| Compound | Symmetry | System | Theory | Remark | Result |
|---|---|---|---|---|---|
| amorphous InGaZnO₄ cooled from the melt at 3 K/ps | - | O atom (neighbours Ga at 1.83 Å (which has 5 O), Zn at 2.03 Å (4 O), In at 2.14 Å (6 O), In at 2.25 Å (5 O); 3.19 Å from the defect) at an O vacancy (charge 0; the missing O was bonded to 2 In and 1 Ga; nearest metals Ga at 1.6 Å, In at 1.8 Å, In at 2.4 Å, Ga at 3.3 Å and Zn at 3.4 Å) | HSE06 on r2SCAN geometries | such values missed their lab check; a learned potential made the glass | C_Q (e²qQ/h) of ¹⁷O -2.72 MHz; EFG asymmetry parameter η 0.62 |
| quartz (SiO₂) | P3₂21, trigonal | complex formed by a H interstitial defect and an O interstitial (Hᵢ–Oᵢ), charge +1, C1 symmetry, local vibrational mode: the 2nd highest of 3, a bend or wag of H across its bond to O | PBEsol at r2SCAN's lattice | - | ω_harm 1480 cm⁻¹ |